| crystal | symmetry | theory | remark | result |
|---|---|---|---|---|
| orthorhombic Rb2LiGeBr5 | Cmc21 | r2SCAN+rVV10 | - | distance to the next valence band 0.05 eV |
| hexagonal DyNiIn | P-62m | r2SCAN | - | mean interband ε2 from 800 to 2500 nm 27 |
| tetragonal Bi2AmO4Br | P4/mmm | r2SCAN | - | plasma frequency 0.59 eV; rms Fermi velocity 1.85 ×10⁵ m/s; resistivity times mean free path 522 ×10⁻¹⁶ Ω m²; lowest plasma frequency 0.43 eV; highest plasma frequency 0.66 eV; resistivity times mean free path along best axis 426 ×10⁻¹⁶ Ω m² |
| Ba3Fe3TaSi2O14 | P321 | r2SCAN+U shifted to the HSE06 gap | - | refractive index at long wavelengths 1.87; electronic permittivity 3.48; refractive index at 589 nm 1.91; birefringence at long wavelengths 0.052; birefringence at 589 nm 0.061; Abbe number 28 |
| MnNbSe4 | C2/m | r2SCAN+rVV10 | - | elastic constant (C44) 25.0 GPa; elastic constant (C55) 19.2 GPa; elastic constant (C66) 21.9 GPa; elastic constant (C15) -4.5 GPa; elastic constant (C25) -6.2 GPa; elastic constant (C35) -15.2 GPa |
| alpha-Ta2C | - | r2SCAN | - | reflectance (450 nm) 46 %; reflectance (550 nm) 49 %; reflectance (633 nm) 50 %; reflectance (650 nm) 51 % |
| rhombohedral Ti3MnCo4 | R-3m | r2SCAN | - | magnetic moment 0.86 μB per atom |
| monoclinic Ca3Cu2Si4O14 | C2/c | r2SCAN | elastically unstable | elastic constant (C46) -20.8 GPa |
| tetragonal Ba2CuAu3Sn4 | P-4m2 | r2SCAN | - | electrons per atom (filled shells, Ba 5p) 6.0; band centre from the Fermi level (filled shells, Ba 5p) -13.62 eV; electrons per atom (filled shells, Cu 3d) 9.8; band centre from the Fermi level (filled shells, Cu 3d) -2.79 eV; electrons per atom (filled shells, Au 5d) 9.7; band centre from the Fermi level (filled shells, Au 5d) -4.92 eV |
| hexagonal CeZnGa | P63/mmc | r2SCAN | - | absorption of a small sphere in water (400 to 700 nm) 20 μm²/μm³; absorption of a small sphere in water (700 to 1350 nm) 5.5 μm²/μm³ |
| CdTaSbO6 | P-31c | HSE06 | - | calculated band gap 4.27 eV |
| monoclinic Ba2CoSi2O7 | - | r2SCAN+U shifted to the HSE06 gap | - | refractive index at long wavelengths 1.73; electronic permittivity 2.98; refractive index at 589 nm 1.75; birefringence at long wavelengths 0.009; birefringence at 589 nm 0.009; Abbe number 52 |